Computed values

Compound	Symmetry	Theory	Main peak of electron energy loss by TDDFT [eV]
VW4	I4/m	time-dependent LDA	25.2
Rh3ThB	Pm-3m, cubic	time-dependent r²SCAN	29.8
OsNaCl6	R-3, rhombohedral	time-dependent LDA	22.4
Rh2B3	P63/mmc, hexagonal	time-dependent LDA	26.8
NbRu3B	Pm-3m	time-dependent r²SCAN	25.7
WAlO4	C2/m, monoclinic	time-dependent LDA	26.4
AlReMo2Si5	I4mm, tetragonal	time-dependent LDA	21.6
CoMoB	Pnma, orthorhombic	time-dependent r²SCAN	26.7